## C(0001) [P6_3/mmc]/Sr3V2O8(0001) [R-3m] interface
r2SCAN+rVV10 results
remark: this method failed a lab check: work of separation
interfacial work of separation: 0.376 J/m^2

## ZnAl2O4(110) [Fd-3m]/ZnSe(110) [F-43m] interface
r2SCAN+rVV10 results
interfacial work of separation: 1.03 J/m^2
closest atomic contact across the interface: 1.96 Å
dipole-induced potential shift at the interface: -0.266 eV

## BaO(100) [Fm-3m]/Ta2O5(110) [C2/c] interface
r2SCAN+rVV10 results
interfacial work of separation: 1.57 J/m^2
closest atomic contact across the interface: 1.93 Å
dipole-induced potential shift at the interface: -2.74 eV

## WB(001) [I4_1/amd]/TiN(100) [Fm-3m] interface
r2SCAN+rVV10 results
interfacial work of separation: 3.37 J/m^2
closest atomic contact across the interface: 2.15 Å
contact potential difference: 1.90 eV

## V3Si(100) [Pm-3n]/TiSi2(111) [Fddd] interface
r2SCAN+rVV10 results
interfacial work of separation: 3.97 J/m^2
closest atomic contact across the interface: 2.33 Å
contact potential difference: -0.777 eV

## LaMg2(110) [Fd-3m]/K(110) [Im-3m] interface
r2SCAN+rVV10 results
interfacial work of separation: 0.719 J/m^2
closest atomic contact across the interface: 3.62 Å
contact potential difference: 1.25 eV

## I4/mmm In(101) on Fm-3m Au(110), fit 4
r2SCAN+rVV10 results
interfacial work of separation: 2.14 J/m^2
closest atomic contact across the interface: 2.75 Å
contact potential difference: -1.06 eV

## InVO4(011) [Cmcm]/Ta3N5(110) [Cmcm] interface
r2SCAN+rVV10 results
interfacial work of separation: 1.39 J/m^2
closest atomic contact across the interface: 2.06 Å
dipole-induced potential shift at the interface: 0.290 eV